Simulation summary

Mo diffusion along the (10-13)[1-210] symmetric tilt grain boundary in hcp Ru was studied in PBEsol (remark: the same calculation in r2SCAN missed its lab check), where its segregation energy from the energetically most favorable site in bulk ruthenium (negative if exothermic) equals -0.28 eV.
Within PBEsol, interfacial diffusion of Mo at the Ru(0001)/TiN(111) coincidence interface with Ti-terminated TiN (16:13 surface unit cells, twist angle 13.9°, in-plane strain in TiN of 0.3% and 0.3%) (remark: the same calculation in r2SCAN missed its lab check; an idealized interface) is found to have a segregation energy from the energetically most favorable site in bulk ruthenium (negative if exothermic) of -0.10 eV.